{"formula": "FE KNbO3 (tetragonal, P4mm, (001) orientation) contacted on both sides by TiN(001) electrodes shorted together", "case": "17 cation planes thick, ending in KO, rock-salt TiN strained to fit the film, started as one domain, polarity named as it started", "xc": "r²SCAN+rVV10", "remark": "not checked against measurements; the electrode is strained by up to 6.0%; the film split into two opposed domains, so its polarization and field are only means; carriers spilled into the film in r2SCAN+rVV10, so barriers and fields reflect a pinned band edge, not the interface; rough, as the potential in the film isn't linear", "electric displacement field in the film's middle [μC/cm²]": 8.6}
{"formula": "polar Pca2_1 Hf0.5Zr0.5O2(001) slab between the O faces of two RuO2(100) electrodes shorted together", "case": "8 cation planes thick, ordered alloy, rutile RuO2 strained to fit the film, abrupt single-domain model, polarization counted from cubic fluorite, with 1/2 O removed for each outermost cation at its top interface, polarized away from the top interface", "xc": "r²SCAN+rVV10", "remark": "not checked against measurements; sensitive to spin", "electric displacement field in the film's middle [μC/cm²]": 50.8}